Computed values

Calculations on a neutral Sr interstitial in SrMnTeO6 (P312) (27-atom cell) with mTASK yield a net spin moment of the cell of 11 μB and a largest spin moment on one atom of 3.884 μB. Calculations on Ni replacing Zn in 2H-ZnS (1 in 18) with DD-RSH-CAM yield a net spin moment of the cell of 2 μB and a largest spin moment on one atom of 1.772 μB.